Simulation summary

Task: estimate the MACE-MPA-0 (machine-learned potential) result for Ta2Mo3 (C2/m, #12).
Answer: lowest optical phonon frequency at Γ (imaginary shown as negative) 128.7 cm-1

Task: estimate the SevenNet-l3i5 (machine-learned potential) result for Ta6MoW4Ir (Imm2, #44).
Answer: lowest optical phonon frequency at Γ (imaginary shown as negative) 50.82 cm-1

Task: estimate the DFT (PBEsol) result for Mg2SnSiN4 (I-42m, #121).
Answer: lowest optical phonon frequency at Γ (imaginary shown as negative) 201.1 cm-1, direction-averaged optical dielectric constant 5.382 and directionally averaged long-wavelength refractive index 2.320

Q: What does MACE-MPA-0 (machine-learned potential) give for NbMoTi2O8 (C222, #21)?
A: The lowest optical phonon frequency at Γ (imaginary shown as negative) is -116.3 cm-1.

Task: estimate the BLYP result for CoCu2 (P-3m1, #164).
Answer: lowest optical phonon frequency at Γ (imaginary shown as negative) 86.76 cm-1

Task: estimate the CHGNet 0.3.0+D3(BJ) (machine-learned potential) result for C6H16ClN (P31c, #159) (at 1.5 GPa).
Answer: lowest optical phonon frequency at Γ (imaginary shown as negative) 27.43 cm-1

Q: What does PET-MAD-S 1.6 (machine-learned potential) give for YTaGa (P4/nmm)?
A: The lowest optical phonon frequency at Γ (imaginary shown as negative) is 92.50 cm-1.

Q: What does MACE-MPA-0+D3(BJ) (machine-learned potential) give for YBiCu2Te4 (P2/m, #10)?
A: The lowest optical phonon frequency at Γ (imaginary shown as negative) is 22.61 cm-1.

Q: What does DFT (PBEsol) give for CaB2Te4 (I4/m, #87)?
A: The lowest optical phonon frequency at Γ (imaginary shown as negative) is -93.26 cm-1.

Task: estimate the DFT (PBEsol) result for Cr4IrCoSi2 (P-4m2, #115) (remark: doubtful).
Answer: lowest optical phonon frequency at Γ (imaginary shown as negative) 81.95 cm-1

Q: What does DFT (PBEsol) give for Hf5Fe4Ga (P4/mmm, #123)?
A: The lowest optical phonon frequency at Γ (imaginary shown as negative) is 43.04 cm-1.

Q: What does GFN1-xTB (tight binding) give for W3SeS (Cmcm, #63)?
A: The lowest optical phonon frequency at Γ (imaginary shown as negative) is 55.31 cm-1.

Task: estimate the PET-OMat-S (machine-learned potential) result for B3AlSb4 (Amm2, #38).
Answer: lowest optical phonon frequency at Γ (imaginary shown as negative) 51.92 cm-1

Task: estimate the SevenNet-0 (machine-learned potential) result for In5BP3Sb3 (P3m1, #156).
Answer: lowest optical phonon frequency at Γ (imaginary shown as negative) 17.15 cm-1

Task: estimate the r²SCAN+D3(BJ) result for C22H14N2 (P2_1/c, #14) (at 6 GPa).
Answer: lowest optical phonon frequency at Γ (imaginary shown as negative) 64.05 cm-1

Task: estimate the DFT (PBEsol) result for MgZn4SSe4 (I-4m2, #119).
Answer: lowest optical phonon frequency at Γ (imaginary shown as negative) 45.07 cm-1

Q: What does MACE-MPA-0 (machine-learned potential) give for Mg4Hg4TeSSe6 (Cm, #8)?
A: The lowest optical phonon frequency at Γ (imaginary shown as negative) is 16.29 cm-1.

Task: estimate the EAM (force field) result for Fe7Pt (P4/mmm, #123).
Answer: lowest optical phonon frequency at Γ (imaginary shown as negative) 108.2 cm-1

Task: estimate the DFT-LDA result for V2Ir (I4/mmm, #139).
Answer: lowest optical phonon frequency at Γ (imaginary shown as negative) 187.6 cm-1

Q: What does DFT (PBEsol) give for Mg2CuAlSe4 (I-42m, #121)?
A: The lowest optical phonon frequency at Γ (imaginary shown as negative) is 60.35 cm-1, the direction-averaged optical dielectric constant is 6.272 and the directionally averaged long-wavelength refractive index is 2.505.

Q: What does PET-OMat-S (machine-learned potential) give for Zn3SbI3 (Pm, #6)?
A: The lowest optical phonon frequency at Γ (imaginary shown as negative) is 30.96 cm-1.

Task: estimate the DFT (PBEsol) result for Pd6HfGe4 (P-6m2, #187).
Answer: lowest optical phonon frequency at Γ (imaginary shown as negative) 57.45 cm-1

Q: What does rVV10 give for NiSb2Se6 (C2/m)?
A: The lowest optical phonon frequency at Γ (imaginary shown as negative) is -157.4 cm-1.

Q: What does PET-MAD-S 1.6 (machine-learned potential) give for Al7PAs6 (R3m, #160)?
A: The lowest optical phonon frequency at Γ (imaginary shown as negative) is 41.54 cm-1.

Q: What does PET-OMat-S (machine-learned potential) give for Al3As2Sb (P-3m1, #164)?
A: The lowest optical phonon frequency at Γ (imaginary shown as negative) is 51.19 cm-1.

Q: What does PET-OMAD-S (machine-learned potential) give for Si3Ge6C (R3m)?
A: The lowest optical phonon frequency at Γ (imaginary shown as negative) is 46.28 cm-1.

Task: estimate the PET-OMAD-S (machine-learned potential) result for AgCd2InSe4 (Cm).
Answer: lowest optical phonon frequency at Γ (imaginary shown as negative) 23.92 cm-1

Q: What does PET-OMat-S (machine-learned potential) give for ordered BaGa0.5Al0.5 (R3m, #160)?
A: The lowest optical phonon frequency at Γ (imaginary shown as negative) is 48.44 cm-1.

Task: estimate the PET-OMat-S (machine-learned potential) result for CaPtAs2 (Cmcm).
Answer: lowest optical phonon frequency at Γ (imaginary shown as negative) 46.71 cm-1

Q: What does MACE-MPA-0 (machine-learned potential) give for SrVNiAs2 (I-4m2, #119)?
A: The lowest optical phonon frequency at Γ (imaginary shown as negative) is 84.63 cm-1.

Task: estimate the PET-MAD-S 1.6 (machine-learned potential) result for SnHg2ZnTe4 (R3m, #160).
Answer: lowest optical phonon frequency at Γ (imaginary shown as negative) -30.15 cm-1

Task: estimate the DFT (PBEsol) result for Mg2ZnAl (P4mm, #99).
Answer: lowest optical phonon frequency at Γ (imaginary shown as negative) 116.0 cm-1